Computed values

* O vacancy with added H and F near the interface of monoclinic HfO2(001) on amorphous SiO2, 0.7 Å from interface 1 in m-HfO2: hybrid DFT (HSE06) (remark: one site in one model; a metastable level; this method missed its lab check) CTL (+2/+1) relative to the m-HfO2 VBM 5.09 eV, CTL (+1/0) relative to the m-HfO2 VBM 2.18 eV